First-principles data

Task: estimate the r2SCAN result for Hf$_2$CoRh (P4/mmm).
Answer: net magnetic moment 0.00 μB per atom

Q: What does r²SCAN+U give for Ce(OH)$_2$Cl (P2$_1$/m)?
A: The net magnetic moment is 0.17 μB per atom.

Q: What does r2SCAN give for BaRhPuS$_3$ (Cmcm)?
A: The net magnetic moment is 0.00 μB per atom.

Task: estimate the r²SCAN+rVV10 result for RbFeSeS (C2/m).
Answer: net magnetic moment 0.00 μB per atom

Task: estimate the r²SCAN+U result for BaSr$_2$CoF$_8$ (P2/m).
Answer: net magnetic moment 0.00 μB per atom

Q: What does r2SCAN give for Eu$_3$Mg$_5$Ge$_5$ (Pnma)?
A: The net magnetic moment is 1.62 μB per atom.

Task: estimate the r2SCAN result for Ta$_3$VRu$_4$ (Pmmm).
Answer: net magnetic moment 0.00 μB per atom

Q: What does r2SCAN give for V$_6$Mo$_5$Fe (Immm)?
A: The net magnetic moment is 0.04 μB per atom.

Q: What does r2SCAN give for Ti2IrZn2 (Cmmm)?
A: The net magnetic moment is 0.00 μB per atom.

Q: What does r²SCAN+U give for Cu$_3$NiO(PO$_4$)$_2$ (P2$_1$/c)?
A: The net magnetic moment is 0.00 μB per atom.

Task: estimate the r2SCAN result for Rb2K2RhO4 (C2/m).
Answer: net magnetic moment 0.00 μB per atom

Q: What does r²SCAN+rVV10 give for CsCeGeTe$_3$ (Cmcm)?
A: The net magnetic moment is 0.00 μB per atom.